Simulation summary

formula, space group, system, functional, largest local d moment surviving at long times in the paramagnet [μB], largest instantaneous d-shell magnetic moment [μB], mass enhancement m*/m
Zr2NiCu(001), No. 11, 5.9 Å slab, PBEsol+DMFT, 0.051, 1.029, 1.056